Calculated properties

lanthanum yttrium oxide (P-3m1), ε<sub>biax</sub> = +3.6% in the (0001) plane by HSE06@PBE -> theoretical minimum direct band gap 5.431 eV
In2GaAlAs4 (Pmm2) by r2SCAN0 -> theoretical minimum direct band gap 1.745 eV
Ge<sub>4</sub>SSe<sub>2</sub>Te (Pm) by rev-vdW-DF2 -> theoretical minimum direct band gap 0.661 eV
ZnCd<sub>3</sub>Te<sub>4</sub> (Cm), ε<sub>biax</sub> = -3% in the (001) plane by HSE06@PBE -> theoretical minimum direct band gap 1.437 eV